Simulation summary

Within LDA, a neutral V_Ni center in La₂NiSi₃ (P6̄m2) (vs. pure elements, 24 atoms/cell) is found to have an energy of formation of 1.30 eV.

Within PBE+D3(BJ), a neutral V_Se center (next to 3 Mo) in NbMoS₂Se₂ (P3m1) (vs. pure elements, 24 atoms/cell) is found to have an energy of formation of 3.27 eV.

Within PBE, a neutral V_Al center (site 6 of 6) in Ta₂NbWAl₁₂ (Pmmm) (vs. pure elements, 32 atoms/cell) (remark: doubtful: it includes the strain energy of another functional's geometry) is found to have an energy of formation of 1.89 eV.

Within revPBE, a neutral V_Ge center (next to 3 Ge and 1 Sn) in SnSiGe₂ (P3m1) (vs. pure elements, 36 atoms/cell) (remark: doubtful: it includes the strain energy of another functional's geometry) is found to have an energy of formation of 1.55 eV.

A neutral V_Ge center in BaIn₂SiGe (I4mm) (vs. pure elements, 25 atoms/cell) was studied in r2SCAN (remark: doubtful: it includes the strain energy of another functional's geometry), where its energy of formation equals -0.09 eV.

A neutral S vacancy in MgSO4 (Cmcm) (36-atom cell, from the pure elements) was studied in PBEsol, where its energy of formation equals 9.17 eV.

Within MACE-MPA-0 (machine-learned potential), a neutral V_Al center in cubic AlP (54-atom simulation cell, P-rich chemical potentials) is found to have an energy of formation of 1.92 eV.

A neutral Nᵢ center in YGa₂N₃ (P3m1) (vs. pure elements, 24 atoms/cell) was studied in r2SCAN, where its energy of formation equals 2.12 eV.

Within PET-MAD-S 1.6 (machine-learned potential), a neutral Al vacancy in Heusler TiAlRu2 (Fm-3m) (32-atom cell, from the pure elements) is found to have an energy of formation of 5.21 eV.

A neutral V_Zn center (site 2 of 2) in MgCd₃Zn₂S₆ (P3m1) (vs. pure elements, 36 atoms/cell) was studied in MACE-MPA-0+D3(BJ) (machine-learned potential), where its energy of formation equals 3.60 eV.

A neutral Sc vacancy in ScGaN2 (R-3m) (28-atom cell, from the pure elements) was studied in MACE-MPA-0 (machine-learned potential), where its energy of formation equals 5.02 eV.

A neutral V_Sn center in SnMgO₂ (P2₁/m) (vs. pure elements, 32 atoms/cell) was studied in revPBE+D3(BJ) (remark: doubtful: it includes the strain energy of another functional's geometry), where its energy of formation equals 4.20 eV.

A neutral Si interstitial in Ge5SiN8 (I-4) (28-atom cell, from the pure elements) was studied in PBE, where its energy of formation equals 5.72 eV.

A neutral V_Hf center in HfZr₃CN₃ (Pmmm) (vs. pure elements, 32 atoms/cell) was studied in r2SCAN+SOC (remark: doubtful: it includes the strain energy of another functional's geometry), where its energy of formation equals 2.98 eV.

A neutral Te_Sn center in SnTe (R3̄m) (in-plane strain: +0.75% biaxial, plane: (0001), cell size: 32 atoms, μ_Te at the Te-rich limit) was studied in r2SCAN (remark: doubtful: it includes the strain energy of another functional's geometry), where its energy of formation equals 0.78 eV.

A neutral V_In center (next to 10 In and 2 Sn) in In₅Sn (R32) (in-plane strain: +2% biaxial, plane: (0001), cell size: 24 atoms, μ_Sn at the Sn-rich limit) was studied in PBEsol (remark: doubtful), where its energy of formation equals 0.56 eV.

A neutral V_Lu center in Lu₂CdSe₄ (Fd3̄m) (vs. pure elements, 28 atoms/cell) was studied in PBEsol (remark: doubtful), where its energy of formation equals 7.89 eV.

A neutral Cs vacancy in Cs2HgO2 (I4/mmm) (under -2% of biaxial strain in the (001) plane, 25-atom cell, from the pure elements) was studied in PBE, where its energy of formation equals 2.87 eV.

A neutral V_O center (next to 1 Ga and 3 Mg) in AlGaMgO₄ (R3m) (vs. pure elements, 28 atoms/cell) was studied in PBEsol, where its energy of formation equals 5.56 eV.

A neutral P_Sb center in Ga₂PSb (P4̄m2) (biaxially strained by +1% in the (001) plane, supercell of 32 atoms, pure-element chemical potentials) was studied in revPBE (remark: doubtful: it includes the strain energy of another functional's geometry), where its energy of formation equals -0.92 eV.

A neutral V_Zn center in HgZnSe₂ (R3m) (vs. pure elements, 28 atoms/cell) was studied in PBEsol, where its energy of formation equals 2.64 eV.

Within PBE+D3(BJ), a neutral As_Ga center in GaAl₂PAs₂ (P3m1) (vs. pure elements, 24 atoms/cell) (remark: doubtful: it includes the strain energy of another functional's geometry) is found to have an energy of formation of 2.11 eV.

Within rVV10, a neutral V_Nb center in NbWSe₄ (P6̄m2) (vs. pure elements, 24 atoms/cell) is found to have an energy of formation of 3.66 eV.

Within PBEsol, a neutral V_C center in wurtzite SnC (P6₃mc) (36-atom simulation cell, Sn-rich chemical potentials) is found to have an energy of formation of 2.21 eV.

A neutral V_Ga center in InGaSb₂ (Cm) (vs. pure elements, 36 atoms/cell) was studied in PET-OMat-S (machine-learned potential), where its energy of formation equals 0.44 eV.

Within PBE, a neutral v_Ta center in VTaSe₄ (P6̄m2) (vs. pure elements, 24 atoms/cell) (remark: doubtful: it includes the strain energy of another functional's geometry) is found to have an energy of formation of 3.69 eV.

A neutral V_Ca center in gamma-CaSO₄ (P6₂22) (vs. pure elements, 36 atoms/cell) was studied in PBE (remark: doubtful: it includes the strain energy of another functional's geometry), where its energy of formation equals 11.16 eV.

Within LAK, a neutral V_Si center (site 4 of 5) in Si₅C (C2/m) (24-atom simulation cell, C-rich chemical potentials) (remark: doubtful: it includes the strain energy of another functional's geometry) is found to have an energy of formation of 3.17 eV.

A neutral V_Se center (site 2 of 2) in CdZnSe₂ (Pmc2₁) (vs. pure elements, 32 atoms/cell) was studied in SevenNet-0+D3(BJ) (machine-learned potential), where its energy of formation equals 2.83 eV.

Within rev-vdW-DF2, a neutral Cᵢ center in rhombohedral graphite (C) (vs. pure elements, 32 atoms/cell) is found to have an energy of formation of 7.13 eV.

Within PBE+D3(BJ), a neutral V_B center in CsBC₇ (Amm2) (vs. pure elements, 36 atoms/cell) (remark: doubtful: it includes the strain energy of another functional's geometry) is found to have an energy of formation of 6.73 eV.

A neutral Zr_Ti center in HfZr₂TiN₄ (R3m) (vs. pure elements, 32 atoms/cell) was studied in r2SCAN, where its energy of formation equals -0.03 eV.